| formula | case | method | remark | result |
|---|---|---|---|---|
| reaction Ru(tmm)(CO)2* → Ru(CO)2* + tmm* on Al-terminated RuAl(100) | tmm: trimethylenemethane | r2SCAN+rVV10//rev-vdW-DF2 | the same calculation in rev-vdW-DF2 missed its lab check; a bond is so stretched that an adsorbate may be little more than its pieces | intrinsic activation energy of the surface step, from the adsorbed reactant 0.34 eV |
| dissociation of adsorbed CH2C(NH)NH2 into adsorbed CH2C(N)NH2 and H on the Ni/Si-terminated NiSi(111) surface | - | optB88-vdW//rev-vdW-DF2 | the same calculation in rev-vdW-DF2 missed its lab check | intrinsic activation energy of the surface step, from the adsorbed reactant 1.11 eV |
| dissociation of adsorbed CH2CCHCCH2 into adsorbed CH2CCHCCH and H on the Al/Rh-terminated RhAl(110) surface | - | rev-vdW-DF2 | this method missed its lab check; the barrier may be far too high, as the path may not begin at the reactant's lowest pose | intrinsic activation energy of the surface step, from the adsorbed reactant 0.86 eV |
| the reaction Ta(CH3O)2N* → Ta(CH3O)N* + CH3O* on N-terminated ε-TaN(10-11) | - | optB88-vdW//rev-vdW-DF2 | the same calculation in rev-vdW-DF2 missed its lab check; an earlier saddle may be higher | intrinsic activation energy of the surface step, from the adsorbed reactant 0.96 eV |
| elementary step CH3OH* + * → CH2OH* + H* on Rh(111) | - | RPBE//rev-vdW-DF2 | - | intrinsic activation energy of the surface step, from the adsorbed reactant 0.89 eV; E_TS − E(gas-phase reactant) 0.86 eV |
| elementary step COOH* + * → COH* + O* on Mo(321) | - | rev-vdW-DF2 | this method missed its lab check | intrinsic activation energy of the surface step, from the adsorbed reactant 0.56 eV |
| AlBrI3* → AlI3* + Br* on the Al-terminated Al3Ta(110) surface | - | rev-vdW-DF2 | this method missed its lab check; a bond is so stretched that an adsorbate may be little more than its pieces | intrinsic activation energy of the surface step, from the adsorbed reactant 0.06 eV |
| elementary step Ru(C2H5)* + * → Ru(C2H4)* + H* on Ru(0001) | - | rev-vdW-DF2 | this method missed its lab check; the barrier may be too low, as DFT didn't follow the whole path | intrinsic activation energy of the surface step, from the adsorbed reactant 0.15 eV |
| the reaction C2H5* → C2H4* + H* on Al-terminated θ-CuAl2(001) precovered with 4.1 C2H5 per nm² | 1.46 nm² cell | r2SCAN+rVV10//rev-vdW-DF2 | the same calculation in rev-vdW-DF2 missed its lab check on clean surfaces' barriers; the surface itself rearranges | intrinsic activation energy of the surface step, from the adsorbed reactant 1.60 eV; reverse activation barrier from the separately adsorbed products 1.49 eV; ΔΔE_TS (covered − clean, each vs. gas phase) 0.11 eV |
| cleavage of adsorbed SiBrCH3 into adsorbed SiCH3 and one Br adatom on the Si-terminated (021) face of TiSi2 in the C49 structure (lattice constants ordered a < c < b) | - | optB88-vdW//rev-vdW-DF2 | the same calculation in rev-vdW-DF2 missed its lab check; the saddle is mainly another motion than the bond's breaking | intrinsic activation energy of the surface step, from the adsorbed reactant 0.30 eV |
| elementary step CH2CHC(O)CHCCHC* + * → CHCHC(O)CHCCHC* + H* on Ni(111) | - | RPBE//rev-vdW-DF2 | - | intrinsic activation energy of the surface step, from the adsorbed reactant 1.00 eV |
| breakdown of Co(CO)(NO) already adsorbed on cobalt (0001) into Co(NO)* and CO* | - | RPBE//rev-vdW-DF2 | a ligand is bound by another atom than usual | intrinsic activation energy of the surface step, from the adsorbed reactant 0.17 eV |
| SiHF* → SiH* + F* on the Si-terminated NbSi2(10-12) surface | - | rev-vdW-DF2 | this method missed its lab check; the surface itself rearranges | intrinsic activation energy of the surface step, from the adsorbed reactant 0.69 eV |
| IrCl(CO)3* → IrCl(CO)2* + CO* on Si-terminated IrSi(011) (lattice parameters b < a < c) | - | rev-vdW-DF2 | this method missed its lab check; it probably has a faster way to split | intrinsic activation energy of the surface step, from the adsorbed reactant 0.05 eV; E_TS − E(gas-phase reactant) -2.91 eV |
| elementary step SiH* → H* + Si* on the Ni-terminated (100) surface of δ-phase Ni2Si in the b < a < c axis setting | - | RPBE//rev-vdW-DF2 | - | intrinsic activation energy of the surface step, from the adsorbed reactant 0.37 eV |
| elementary step Al(Me-AMD)I* → AlI* + Me-AMD* over the Al–Sc-terminated (111) surface of Al3Sc | Me-amd: N,N'-dimethylacetamidinate | optB88-vdW//rev-vdW-DF2 | the same calculation in rev-vdW-DF2 missed its lab check; DFT didn't follow the whole path | intrinsic activation energy of the surface step, from the adsorbed reactant 0.49 eV |